First-principles data

Within HSE06 on r2SCAN geometries, a Zn atom (neighbours O at 1.84, 1.89 and 2.01 Å; nearest metal Zn at 2.82 Å; 2.4 Å from the defect) at an O vacancy (charge +1; the missing O was bonded to 1 In and 3 Zn; nearest metals In at 1.7 Å, Zn at 2.2 Å, Zn at 2.4 Å, Zn at 2.9 Å and Zn at 3.3 Å) in amorphous In-Zn-O with In:Zn = 1:1 (remark: not checked against measurements; a learned potential made the glass; it may ionize in a larger cell; the isotropic part lacks core polarization; this form is never the stable one in HSE06) is found to have an isotropic ⁶⁷Zn hyperfine coupling constant of 10.9 MHz, a smallest-magnitude principal value of the ⁶⁷Zn hyperfine tensor of 4.6 MHz, a ⁶⁷Zn hyperfine principal value (intermediate in magnitude) of 8.9 MHz and a largest-magnitude principal component of the zinc-67 hyperfine interaction of 19.3 MHz.